DFT results

LC-ωPBE-D3(BJ)/SMD//B3LYP-D4 run on Si–O bond cleavage in SiF3-OPO(OH)2 (a cluster model of phosphosilicate glass) by HF in aqueous solution, 3 additional explicit H₂O, etchant at 1 mol L⁻¹, associative reaction path (remark: this method missed its lab check) finished: Gibbs free energy of the reactant complex relative to the separated reactants at 25 °C = -0.3 kJ mol⁻¹, ΔG‡(TS1) vs. separated reactants (Si–F formation + H transfer, 25 °C) = 2.5 kJ mol⁻¹, ΔG for forming the first intermediate, an adduct, from the separate reactants at 25 °C = -45.0 kJ mol⁻¹, Gibbs free energy change ΔG on going from the separated reactants to the second TS (Si–O bond formation) at 25 °C = -31.4 kJ mol⁻¹, ΔG of the second intermediate vs. separated reactants (adduct, 25 °C) = -55.2 kJ mol⁻¹, free energy of the third activated complex (H transfer) relative to the sum of the individual reactant free energies at 25 °C = -16.5 kJ mol⁻¹
RPBE//rev-vdW-DF2 run on atomic O adsorbed on Al-terminated θ-CuAl2(001) (remark: the same calculation in rev-vdW-DF2 missed its lab check) finished: formation energy ΔEf with respect to gaseous H2O and H2 = -1.74 eV
r²SCAN+rVV10//rev-vdW-DF2 run on reaction 58 TiAl(s) + Ti(CH3CH(CH3)O)4(g) → 29 TiAl2(s) + 14 TiH2(s) + 12 TiC(s) + 4 TiO(s) (remark: this method missed its lab check, putting depositions too far uphill) finished: ΔE_elec of reaction = -41.89 eV, reaction free energy at 200 °C with each gas at 1 bar = -40.17 eV, reaction free energy at 300 °C with each gas at 1 bar = -39.31 eV, reaction free energy at 400 °C with each gas at 1 bar = -38.49 eV
GGA-PBEsol run on hcp Co (space group P63/mmc), Cu_Co defect finished: local magnetic moment on the solute atom = 0.2 μB, difference in total spin moment between the defective and perfect supercells, M(defect) − M(perfect) = -1.5 μB
r2SCAN meta-GGA run on C at the coincidence interface of Ir(111) with Al-terminated α-Al2O3(0001), most stable site, one solute atom per 0.77 nm², matched at 3:1 surface cells, rotated by 30°, Al2O3 strained by -1.1% and -1.1% (remark: an idealized interface, with no sites tried inside the Al2O3) finished: minimum C-Ir distance from the solute = 1.83 Å, Bader charge of the carbon solute = -0.47 e, Voronoi volume of the C solute = 10.1 Å³
r2SCAN meta-GGA run on polar orthorhombic (Pca21) Hf0.5Zr0.5O2 with Ca on 3.12% of the cation sites and compensating vacancies on 1.56% of the O sites, (111) film, +2% biaxial strain, Zr16Hf15CaO63 SQS cell, single domain, axis 1 = long axis, axis 3 ∥ P (fluorite reference) (remark: not checked against measurements) finished: piezoelectric tensor component e33 = -1.18 C/m2, piezoelectric tensor component e31 = -2.39 C/m2, piezoelectric tensor component e32 = -1.81 C/m2, piezoelectric tensor component e15 = -0.41 C/m2, piezoelectric tensor component e24 = 0.67 C/m2
ωB97M-V without VV10//ωB97X-D3(BJ) run on gaseous Ag(C2H4), name: (ethylene)silver finished: permanent dipole moment (PDM) = 2.43 D
r²SCAN+rVV10 run on (2×1)-reconstructed Si(100) surface with each dimer atom capped by a single H, band of the bend of SiH bonded to three Si (4 modes per cell) at the reacting site after the step Si-H* + Hf(NEtMe)4 → Si-Hf(NEtMe)3* + HNEtMe, 1.2 nm² surface cell (remark: the product may have lower forms) finished: ν̃_harm of the band's lowest-wavenumber component = 612 cm^-1, upper end of the band's harmonic frequency range = 632 cm^-1